crystal  case  functional  mean Bader charge of Zn [e]  mean Bader charge of Sc [e]  mean Bader charge of Li [e]  mean Bader charge of O [e]
lithium and scandium co-doped zinc blende ZnO, 8.33 at.% Li and 8.33 at.% Sc on the cation sublattice  fully relaxed Zn40Li4Sc4O48 supercell, one special quasi-random structure  r²SCAN+rVV10  1.27  2.00  0.89  -1.30